Relaxed structures from a DFT study of Sb on Al's site at the Al core of the 30° Shockley partial in AlSb (F-43m)

They can include metastable forms and reference structures, such as a clean host or a free molecule. Learned potentials proposed many of the starting structures, and made any amorphous part.

The defect in the dipole's cell (Al287Sb289), relaxed in r2SCAN:
576
Lattice="23.3494 -21.4254 1.0394 22.1577 21.4254 -0.9375 0 0 17.4789" pbc="T T T"
Sb 13.613 10.26 -0.412
Al 16.158 11.133 -0.257
Al 31.294 11.136 -0.324
Sb 18.732 6.685 -0.213
Sb 26.309 6.666 -0.18
Al 21.262 7.564 -0.176
Al 28.824 7.551 -0.238
Sb 21.233 10.238 -0.183
Sb 28.79 10.223 -0.236
Al 23.758 11.122 -0.178
Sb 16.196 13.817 -0.218
Al 26.279 14.688 -0.17
Al 26.383 3.993 -0.126
Sb 23.761 13.798 -0.133
Al 18.74 14.698 -0.138
Sb 26.311 17.363 -0.084
Al 16.573 0.46 0.041
Sb 18.84 17.374 -0.025
Al 21.37 18.286 -0.017
Sb 14.119 -0.487 0.134
Al 29.234 -3.125 0.215
Al 14.141 -3.168 0.299
Al 11.685 -6.869 0.504
Al 34.348 -6.634 0.457
Sb 11.714 -4.239 0.512
Sb 9.136 -7.634 0.649
Al 6.653 -3.15 0.78
Sb 6.706 -0.457 0.939
Sb 36.948 -3.144 1.119
Al 4.26 0.489 1.055
Sb 44.921 -0.458 1.185
Al 42.427 0.465 1.26
Sb 4.616 3.146 1.326
Sb 37.293 -0.257 1.427
Al 7.184 4.018 1.396
Sb 7.244 6.698 1.492
Al 37.59 4.072 1.632
Sb 37.622 6.736 1.664
Al 9.796 7.561 1.695
Al 12.349 11.215 1.737
Sb 12.442 3.078 1.823
Sb 35.08 3.254 1.813
Al 32.585 7.615 1.808
Sb 32.567 10.276 1.836
Al 14.968 4.011 1.946
Sb 14.912 6.689 1.861
Sb 30.093 6.674 1.937
Sb 17.434 10.247 1.941
Sb 10.442 -0.669 1.999
Al 30.159 3.997 1.995
Sb 22.526 6.672 2.016
Al 17.45 7.57 1.958
Al 25.048 7.555 2.006
Sb 25.014 10.228 2.002
Al 19.968 11.129 2.001
Al 27.532 11.112 1.957
Sb 27.524 13.784 1.997
Sb 32.757 -0.466 2.083
Sb 20.075 3.116 2.062
Sb 27.652 3.104 2.06
Al 22.598 3.999 2.074
Sb 19.989 13.806 2.05
Al 22.517 14.7 2.065
Al 25.105 18.283 2.132
Sb 25.295 -0.46 2.205
Al 20.235 0.447 2.235
Al 27.808 0.43 2.162
Sb 22.586 17.376 2.169
Sb 17.727 -0.448 2.287
Al 12.824 0.451 2.251
Sb 20.409 -18.282 2.408
Al 22.93 -17.385 2.368
Sb 22.993 -14.71 2.446
Al 22.982 -6.689 2.441
Sb 22.913 -4.016 2.364
Sb 30.528 -4.015 2.446
Al 17.872 -3.121 2.399
Al 25.432 -3.131 2.363
Al 33.059 -3.112 2.404
Al 17.972 -13.804 2.514
Al 25.52 -13.822 2.453
Sb 17.973 -11.135 2.537
Sb 25.54 -11.146 2.479
Al 28.071 -10.262 2.521
Al 20.489 -10.248 2.485
Sb 20.463 -7.576 2.463
Sb 28.057 -7.585 2.486
Sb 15.373 -4.032 2.499
Al 15.417 -6.707 2.551
Al 30.588 -6.691 2.559
Al 10.403 -3.283 2.623
Al 35.054 0.716 2.638
Sb 33.173 -11.166 2.675
Al 12.933 -10.291 2.68
Sb 12.919 -7.628 2.715
Sb 35.718 -7.499 2.686
Al 7.876 -6.758 2.848
Sb 7.892 -4.093 2.914
Al 38.296 -6.697 3.004
Al 8.171 0.46 3.007
Sb 38.629 -4.061 3.335
Al 41.095 -3.12 3.275
Sb 3.097 -0.459 3.25
Al 0.607 0.464 3.321
Sb 41.21 -0.45 3.444
Al 38.722 0.44 3.584
Sb 8.506 3.087 3.564
Sb 38.827 3.135 3.782
Al 11.082 3.917 3.941
Sb 11.078 6.622 3.91
Al 36.366 7.608 3.868
Al 33.869 4.175 4.007
Sb 33.829 6.814 3.998
Al 13.609 7.568 4.018
Sb 13.611 10.266 3.952
Al 31.308 11.136 4.041
Al 28.833 7.564 4.127
Sb 28.797 10.236 4.13
Al 16.16 11.126 4.123
Sb 16.254 3.117 4.172
Sb 31.428 3.096 4.163
Al 18.79 4.004 4.228
Al 26.385 3.995 4.238
Sb 18.724 6.678 4.159
Sb 26.318 6.67 4.186
Al 21.256 7.561 4.195
Sb 21.233 10.237 4.187
Al 23.759 11.125 4.192
Sb 16.187 13.804 4.163
Sb 23.773 13.803 4.237
Al 18.73 14.695 4.243
Al 26.294 14.697 4.2
Al 31.528 0.397 4.294
Sb 23.873 3.109 4.267
Sb 26.356 17.377 4.288
Sb 21.531 -0.453 4.407
Sb 29.021 -0.464 4.387
Al 24.035 0.438 4.382
Al 16.405 0.453 4.439
Sb 18.889 17.365 4.421
Al 21.395 18.283 4.402
Sb 24.174 -18.283 4.548
Al 21.65 -3.124 4.541
Al 19.17 -17.381 4.618
Al 26.71 -17.38 4.558
Sb 26.786 -14.704 4.641
Al 21.738 -13.815 4.641
Sb 24.249 -7.579 4.636
Al 19.203 -6.69 4.65
Sb 19.141 -4.018 4.579
Sb 26.711 -4.023 4.57
Al 29.237 -3.128 4.598
Sb 13.877 -0.468 4.561
Sb 19.221 -14.706 4.684
Al 29.325 -13.817 4.705
Sb 21.748 -11.139 4.668
Sb 29.363 -11.134 4.718
Al 16.717 -10.255 4.734
Al 24.272 -10.253 4.661
Sb 16.693 -7.586 4.72
Al 26.777 -6.696 4.657
Sb 34.526 -3.887 4.676
Al 14.095 -3.138 4.672
Sb 14.212 -11.162 4.832
Al 31.905 -10.24 4.833
Sb 31.923 -7.545 4.764
Al 11.624 -6.697 4.882
Al 34.462 -6.591 4.854
Sb 11.59 -3.999 4.895
Sb 9.13 -7.621 5.018
Al 6.72 -3.155 5.147
Sb 6.987 -0.472 5.249
Al 35.121 0.719 5.248
Al 37.11 -3.092 5.306
Al 4.46 0.458 5.388
Sb 44.856 -0.457 5.591
Sb 37.441 -0.461 5.747
Al 42.365 0.465 5.682
Sb 4.646 3.131 5.685
Al 7.201 4.009 5.745
Sb 7.253 6.691 5.849
Al 37.609 4.095 5.98
Sb 37.628 6.753 6.037
Sb 35.121 3.239 6.137
Al 9.799 7.557 6.057
Al 12.346 11.186 6.114
Sb 12.401 3.051 6.215
Sb 14.898 6.672 6.232
Al 32.579 7.624 6.21
Sb 32.564 10.283 6.219
Al 14.945 3.987 6.324
Al 30.149 4.001 6.328
Sb 30.088 6.678 6.304
Al 17.441 7.555 6.332
Sb 17.433 10.232 6.315
Al 27.531 11.108 6.327
Sb 32.954 -0.393 6.448
Sb 20.079 3.117 6.428
Sb 27.643 3.106 6.428
Al 22.6 4 6.441
Sb 22.528 6.673 6.384
Al 25.05 7.554 6.371
Sb 25.013 10.227 6.371
Al 19.968 11.119 6.374
Sb 19.992 13.795 6.421
Sb 27.519 13.778 6.373
Al 22.521 14.693 6.434
Al 25.132 18.287 6.504
Sb 17.756 -0.454 6.585
Sb 25.267 -0.461 6.594
Al 20.254 0.449 6.564
Al 27.769 0.433 6.558
Sb 22.622 17.367 6.559
Al 22.925 -17.38 6.747
Sb 22.911 -4.016 6.74
Al 17.868 -3.125 6.749
Al 25.43 -3.131 6.733
Sb 20.404 -18.282 6.793
Sb 22.994 -14.705 6.819
Al 25.52 -13.809 6.825
Sb 25.549 -11.133 6.848
Sb 20.461 -7.573 6.84
Al 22.98 -6.688 6.815
Sb 15.372 -4.039 6.837
Sb 30.602 -3.984 6.797
Al 33.148 -3.045 6.804
Al 12.666 0.432 6.804
Al 17.979 -13.798 6.883
Sb 17.976 -11.129 6.913
Al 20.491 -10.245 6.858
Al 28.084 -10.246 6.892
Sb 28.082 -7.566 6.852
Al 15.421 -6.712 6.905
Al 30.62 -6.666 6.922
Sb 33.17 -11.171 7.044
Al 12.932 -10.295 7.015
Sb 12.921 -7.633 7.008
Sb 35.714 -7.541 7.087
Al 7.871 -6.769 7.228
Al 10.378 -3.279 7.199
Sb 7.87 -4.108 7.323
Al 38.263 -6.694 7.373
Sb 38.322 -4.013 7.521
Sb 3.146 -0.452 7.547
Al 40.887 -3.13 7.592
Al 0.65 0.464 7.643
Al 8.009 0.488 7.565
Sb 10.375 -0.662 7.815
Sb 41.07 -0.451 7.844
Al 38.563 0.479 7.993
Sb 8.467 3.118 7.955
Sb 38.792 3.153 8.154
Al 36.359 7.619 8.238
Al 11.059 3.932 8.322
Sb 11.068 6.631 8.283
Sb 13.612 10.257 8.327
Al 33.867 4.054 8.351
Sb 33.852 6.726 8.358
Al 13.606 7.563 8.391
Al 31.294 11.136 8.414
Sb 16.276 3.117 8.537
Sb 31.389 3.132 8.522
Sb 18.733 6.682 8.53
Al 28.824 7.551 8.497
Sb 28.791 10.223 8.501
Al 16.155 11.135 8.483
Sb 16.183 13.817 8.521
Al 31.6 0.469 8.593
Sb 23.866 3.107 8.637
Al 18.801 4.011 8.596
Al 26.381 3.997 8.607
Sb 26.308 6.668 8.557
Al 21.262 7.562 8.566
Sb 21.234 10.235 8.561
Al 23.76 11.119 8.564
Sb 23.762 13.793 8.613
Al 18.724 14.7 8.602
Al 26.28 14.685 8.574
Sb 29.091 -0.451 8.721
Sb 18.795 17.377 8.722
Sb 26.325 17.36 8.673
Al 21.338 18.284 8.734
Sb 21.479 -0.451 8.785
Al 23.99 0.436 8.758
Al 16.573 0.461 8.78
Sb 24.187 -18.285 8.913
Al 26.722 -17.383 8.916
Sb 19.114 -4.014 8.947
Sb 26.735 -4.013 8.925
Al 21.622 -3.122 8.902
Al 29.269 -3.119 8.945
Sb 14.12 -0.487 8.872
Al 19.152 -17.388 8.994
Sb 26.79 -14.707 9.002
Al 21.733 -13.818 9.012
Sb 21.753 -11.142 9.037
Al 24.276 -10.251 9.03
Sb 24.26 -7.576 9.002
Al 19.186 -6.688 9.02
Al 26.789 -6.688 9.02
Al 14.142 -3.168 9.038
Sb 19.214 -14.711 9.056
Al 29.331 -13.83 9.069
Sb 29.361 -11.145 9.087
Al 16.702 -10.254 9.104
Sb 16.673 -7.582 9.093
Sb 31.91 -7.554 9.139
Sb 34.465 -3.901 9.101
Sb 14.187 -11.137 9.204
Al 31.9 -10.249 9.204
Al 11.685 -6.87 9.243
Al 34.443 -6.605 9.236
Sb 11.715 -4.24 9.251
Sb 9.137 -7.635 9.388
Al 6.663 -3.15 9.529
Al 37.021 -3.07 9.687
Sb 6.71 -0.457 9.682
Al 4.264 0.488 9.799
Sb 44.908 -0.46 9.924
Al 42.406 0.447 9.997
Sb 37.2 -0.408 10.13
Sb 4.618 3.145 10.067
Al 7.184 4.015 10.136
Sb 7.241 6.694 10.231
Al 37.577 4.078 10.37
Sb 37.617 6.74 10.404
Al 9.792 7.553 10.434
Al 32.584 7.615 10.547
Al 12.342 11.176 10.487
Sb 12.443 3.076 10.561
Sb 35.071 3.254 10.553
Sb 14.912 6.686 10.599
Sb 32.566 10.276 10.576
Sb 10.445 -0.671 10.741
Al 14.97 4.009 10.685
Al 30.151 4.004 10.728
Sb 30.091 6.679 10.674
Al 17.449 7.57 10.699
Al 25.049 7.553 10.746
Sb 17.431 10.248 10.68
Sb 25.017 10.225 10.743
Al 19.965 11.131 10.742
Al 27.535 11.109 10.697
Sb 27.528 13.78 10.737
Sb 32.733 -0.447 10.835
Sb 20.075 3.115 10.803
Sb 27.645 3.109 10.794
Al 22.598 3.997 10.814
Sb 22.528 6.67 10.757
Sb 19.978 13.809 10.791
Al 22.509 14.697 10.805
Sb 25.285 -0.458 10.935
Al 27.795 0.437 10.891
Sb 22.566 17.373 10.91
Al 25.092 18.281 10.875
Sb 17.727 -0.447 11.025
Al 20.235 0.447 10.974
Al 12.827 0.451 10.991
Al 22.925 -17.389 11.11
Sb 22.896 -4.018 11.088
Al 17.87 -3.12 11.137
Al 25.409 -3.13 11.071
Sb 20.405 -18.298 11.152
Sb 22.992 -14.714 11.186
Al 25.52 -13.823 11.192
Sb 25.542 -11.146 11.217
Al 20.487 -10.25 11.222
Sb 20.459 -7.577 11.199
Sb 28.063 -7.583 11.222
Al 22.977 -6.69 11.174
Sb 15.373 -4.031 11.238
Sb 30.542 -4.01 11.176
Al 33.071 -3.076 11.208
Al 17.969 -13.805 11.253
Sb 17.971 -11.135 11.276
Al 28.075 -10.26 11.26
Al 15.416 -6.706 11.291
Al 30.595 -6.685 11.296
Sb 33.164 -11.176 11.418
Al 12.932 -10.288 11.42
Al 10.411 -3.284 11.365
Al 35.049 0.714 11.359
Sb 12.919 -7.626 11.455
Sb 35.709 -7.552 11.459
Al 7.879 -6.76 11.589
Al 38.255 -6.698 11.734
Sb 7.902 -4.096 11.658
Al 8.174 0.458 11.748
Sb 38.306 -4.019 11.867
Al 40.877 -3.144 11.953
Sb 3.09 -0.461 11.988
Al 0.598 0.458 12.055
Sb 41.151 -0.474 12.164
Al 38.65 0.395 12.27
Sb 8.507 3.084 12.304
Sb 38.8 3.098 12.504
Sb 11.076 6.616 12.649
Al 36.361 7.61 12.606
Al 11.082 3.914 12.68
Al 33.861 4.172 12.745
Sb 33.825 6.812 12.739
Sb 13.61 10.248 12.698
Al 13.611 7.555 12.76
Al 31.31 11.134 12.782
Sb 16.255 3.117 12.912
Sb 31.412 3.111 12.9
Sb 18.725 6.678 12.898
Sb 26.319 6.669 12.927
Al 21.256 7.56 12.935
Al 28.833 7.563 12.867
Sb 21.234 10.236 12.925
Sb 28.799 10.235 12.871
Al 16.15 11.134 12.854
Al 23.76 11.123 12.931
Sb 16.169 13.821 12.893
Al 26.294 14.694 12.938
Al 31.489 0.417 13.034
Sb 23.873 3.107 13.006
Al 18.791 4.003 12.969
Al 26.385 3.995 12.979
Sb 23.773 13.801 12.973
Al 18.712 14.701 12.98
Sb 26.355 17.375 13.022
Sb 21.53 -0.455 13.146
Sb 28.99 -0.46 13.116
Al 24.034 0.436 13.12
Sb 18.767 17.378 13.104
Al 21.312 18.28 13.106
Al 16.407 0.453 13.179
Sb 24.171 -18.29 13.288
Al 19.144 -17.401 13.35
Al 26.707 -17.385 13.298
Sb 19.141 -4.019 13.317
Sb 26.652 -4.034 13.276
Al 21.649 -3.126 13.276
Al 29.155 -3.129 13.282
Sb 13.88 -0.467 13.302
Sb 19.209 -14.722 13.42
Sb 26.78 -14.71 13.381
Al 21.726 -13.826 13.378
Al 29.32 -13.824 13.445
Sb 21.739 -11.149 13.404
Al 24.263 -10.262 13.396
Sb 24.237 -7.588 13.369
Al 19.202 -6.691 13.388
Al 26.763 -6.705 13.386
Al 14.1 -3.138 13.414
Sb 29.353 -11.143 13.459
Al 16.715 -10.255 13.472
Sb 16.692 -7.586 13.459
Sb 31.902 -7.558 13.508
Sb 34.434 -3.905 13.463
Sb 14.21 -11.161 13.572
Al 31.894 -10.253 13.577
Al 11.626 -6.697 13.623
Al 34.435 -6.609 13.602
Sb 11.596 -3.999 13.638
Sb 9.133 -7.622 13.759
Al 6.72 -3.156 13.885
Al 37 -3.086 14.037
Sb 6.985 -0.473 13.987
Al 35.088 0.702 13.975
Al 4.456 0.455 14.124
Sb 44.833 -0.463 14.317
Al 42.338 0.45 14.393
Sb 4.644 3.127 14.424
Sb 37.41 -0.468 14.484
Al 7.2 4.003 14.484
Sb 7.248 6.684 14.588
Al 37.593 4.081 14.7
Sb 37.622 6.742 14.77
Al 9.795 7.548 14.795
Sb 35.105 3.222 14.875
Al 12.338 11.171 14.854
Sb 12.401 3.051 14.956
Sb 14.899 6.669 14.976
Sb 30.087 6.68 15.047
Al 32.579 7.623 14.951
Sb 17.43 10.24 15.046
Sb 32.565 10.282 14.96
Al 14.947 3.985 15.066
Al 30.145 4.005 15.073
Sb 22.529 6.671 15.123
Al 17.44 7.56 15.068
Al 25.051 7.553 15.112
Sb 25.014 10.226 15.111
Al 19.966 11.123 15.107
Al 27.532 11.107 15.068
Sb 19.99 13.801 15.15
Sb 27.519 13.777 15.112
Sb 32.907 -0.405 15.168
Sb 20.081 3.115 15.169
Sb 27.641 3.105 15.17
Al 22.603 3.998 15.182
Al 22.519 14.696 15.166
Al 25.11 18.288 15.222
Sb 17.758 -0.454 15.327
Sb 25.261 -0.464 15.335
Al 20.258 0.447 15.307
Al 27.762 0.432 15.302
Sb 22.59 17.373 15.255
Sb 20.389 -18.296 15.52
Al 22.912 -17.39 15.48
Sb 22.905 -4.02 15.478
Sb 30.421 -4.018 15.481
Al 17.875 -3.126 15.492
Al 25.422 -3.134 15.469
Al 32.903 -3.072 15.465
Al 12.666 0.432 15.544
Sb 22.982 -14.716 15.556
Al 17.973 -13.805 15.619
Al 25.508 -13.821 15.563
Sb 25.532 -11.147 15.585
Al 28.063 -10.265 15.63
Al 20.487 -10.25 15.596
Sb 20.458 -7.577 15.578
Sb 28.047 -7.589 15.587
Al 15.423 -6.712 15.646
Al 22.977 -6.692 15.553
Sb 15.378 -4.038 15.58
Sb 17.972 -11.135 15.65
Sb 12.923 -7.634 15.75
Al 30.576 -6.691 15.656
Sb 33.16 -11.184 15.786
Al 12.933 -10.295 15.756
Sb 35.691 -7.561 15.829
Al 10.378 -3.279 15.939
Al 7.871 -6.769 15.967
Al 38.241 -6.729 16.123
Sb 7.87 -4.108 16.06
Sb 38.335 -4.037 16.194
Sb 3.137 -0.452 16.28
Al 8.008 0.488 16.303
Al 40.89 -3.118 16.357
Al 0.639 0.459 16.37
Sb 10.374 -0.661 16.553
Sb 41.086 -0.446 16.588
Al 38.593 0.495 16.69
Sb 8.467 3.117 16.695
Sb 38.794 3.166 16.878
Sb 11.068 6.632 17.023
Al 36.361 7.612 16.976
Al 11.059 3.932 17.062
Al 33.866 4.05 17.091
Sb 33.853 6.722 17.099
Al 13.606 7.565 17.132
Al 31.599 0.465 17.334
Sb 16.276 3.117 17.279
Sb 31.389 3.129 17.264
Al 18.801 4.013 17.334
Sb 23.868 3.104 17.38
Sb 21.483 -0.453 17.528
Sb 29.089 -0.455 17.464
Al 23.995 0.432 17.505
Sb 24.178 -18.291 17.646
Sb 34.135 -3.999 17.64
Al 19.155 -17.384 17.723
Al 26.714 -17.393 17.653
Sb 26.777 -14.721 17.74
Sb 24.252 -7.58 17.743
Sb 19.123 -4.015 17.691
Sb 26.709 -4.019 17.673
Al 21.635 -3.124 17.651
Sb 19.213 -14.709 17.792
Al 29.317 -13.85 17.808
Al 21.732 -13.818 17.751
Sb 29.333 -11.173 17.824
Sb 21.748 -11.143 17.776
Al 16.704 -10.256 17.844
Al 24.271 -10.255 17.771
Sb 16.675 -7.583 17.834
Al 19.189 -6.689 17.761
Al 26.779 -6.694 17.763
Sb 14.189 -11.143 17.943
Al 31.867 -10.288 17.944
Sb 31.849 -7.61 17.874
